Calculated properties

MgZn3Se4 (#156), +4.5% biaxial strain in (0001), no Poisson relaxation; HSE06 hybrid DFT; theoretical smallest direct gap: 2.031 eV
CsAlSTe (Pmm2); r2SCAN meta-GGA (remark: doubtful: the gap is so narrow that the bands may be crossed or inverted); theoretical smallest direct gap: 0.476 eV